r²SCAN run on PdNiGe (space group P4/nmm, tetragonal), Pb_{Pd} defect, 1 of 8 replaced finished: ΔE_sub = 3.45 eV
r²SCAN run on Mg2ZrTiN4 (space group P2/m, monoclinic), Ta_{Zr} defect, 1 of 4 replaced finished: ΔE_sub = 0.68 eV
WC run on MgCdZn2O4 (space group Pmm2, orthorhombic), Al_{Zn} defect, 1 of 8 replaced (remark: doubtful: it includes the strain energy of another functional's geometry) finished: ΔE_sub = -3.44 eV
r²SCAN run on SrNiSn3 (space group I4mm, tetragonal), K_{Sr} defect, 1 of 5 replaced finished: ΔE_sub = 1.29 eV
PET-OMAD-S (machine-learned potential) run on Zr2Si (space group I4/mcm, tetragonal), Na_{Si} defect, 1 of 8 replaced finished: ΔE_sub = 5.00 eV
r²SCAN run on Y2NCl3 (space group Pbcn), O substituting for Cl (3-fold site), 1 in 12 finished: ΔE_sub = 0.96 eV
HSE run on La3Ir2PtSn3 (space group P31m, trigonal), Bi_{Sn} defect, 1 of 9 replaced (remark: doubtful: it includes the strain energy of another functional's geometry) finished: ΔE_sub = 0.29 eV
GGA-PBEsol run on 3R β-CuCNS (space group R3m, rhombohedral), Te_{N} defect, 1 of 13 replaced finished: ΔE_sub = 4.05 eV